We ran HSE06 hybrid DFT on Au3Cu2In (010) (Cmmm) (19.4 Å thick layer) and found that its calculated band gap is 0.00 eV.

When SrCuAsF (100) (P4/nmm) (10.2 Å thick layer) is calculated with r2SCAN meta-GGA, the surface energy is 0.72 J/m².

When Ga3Al2BAs6 (Cm) is calculated with DFT (PBEsol), the energy of formation is -0.21 eV per atom.

When Ta14SiGe (Cmmm) is calculated with r2SCAN meta-GGA, the density is 15.47 g/cm³, the mean distance to the nearest neighbour is 2.827 Å, the lattice constant a is 6.567 Å, the lattice constant b is 13.12 Å, the lattice constant c is 6.563 Å and the mean distance from Ge to its 8 nearest neighbours is 2.855 Å.

We ran r2SCAN meta-GGA on Cu incorporated on the Pt sublattice (CuPt) in PtPdSn4 (P4/mmm) (on 1 of 4 sublattice sites) and found that its density of states within about 0.4 eV of the Fermi level is 0.347 states/eV per atom.

We ran r2SCAN meta-GGA on Fr2Se (110) (Fm-3m) (14.9 Å thick layer) and found that its electron affinity is 1.60 eV.

When Mn incorporated on the Si sublattice (MnSi) in HfNi2Si2 (I4/mmm) (on 1 of 10 sublattice sites) is calculated with PET-OMat-S (machine-learned potential), the substitution energy is 2.44 eV.

We ran r2SCAN+D4 on a neutral Zn interstitial in Ag6ZnGa (P4/mmm) (32-atom cell, from the pure elements) and found that its defect formation energy is 1.72 eV.

We ran rVV10 on ScSbSeTe2 (C2/m) (remark: doubtful: it relaxed to a cell whose proportions differ from the given one's by over 8%) and found that its density of states within about 0.4 eV of the Fermi level is 0.223 states/eV per atom.

When TaW4Mo5 (101) (P4/mmm) (6.2 Å thick layer) is calculated with r2SCAN meta-GGA (remark: doubtful), the density of states within about 0.2 eV of the Fermi level is 0.839 states/eV per atom.

We ran PET-MAD-S 1.6 (machine-learned potential) on Zr2Ge (P4/nmm) and found that its volume is 20.4 Å³ per atom.

When Al4ZrSiO10 (Amm2) is calculated with r2SCAN meta-GGA, the volume is 10.2 Å³ per atom.

When Hg substituting for Ga in Ca3Ag3Ga (P-1) (1 in 4) is calculated with r2SCAN meta-GGA, the substitution energy is 0.00 eV.

We ran r2SCAN meta-GGA on Mg2La2Sb2O (I4/mmm) and found that its density of states within about 0.4 eV of the Fermi level is 0.439 states/eV per atom.

We ran SevenNet-l3i5 (machine-learned potential) on Sb substituting for Se in CrSeI (P21/m) (1 in 8) (remark: doubtful: it includes the strain energy of another functional's geometry) and found that its substitution energy is 1.60 eV.

We ran r2SCAN meta-GGA on a neutral H interstitial in Co8Ge (I4/mmm) (27-atom cell) and found that its largest shift of a host atom is 0.046 Å.